We ran PBEsol ΔSCF on r²SCAN+rVV10 geometries on a surface W atom (bonded to 10 W, and to O of the adsorbate; 0.3 Å above the adsorbate-free surface's top heavy atom) beside the adsorbed product of the step MoOCl4 → MoOCl3* + Cl* on bare W(110) (coverage 0.88 per nm²) (remark: its lab check passed, but had no case like this; not fully relaxed in its magnetic state; the product may have lower forms) and found that its Fermi-referenced W 4f7/2 XPS binding energy calibrated to a single measured peak is 31.72 eV and its tungsten 4f7/2 core-electron binding energy shift (ΔCEBE) from the same level in the substrate is 0.32 eV.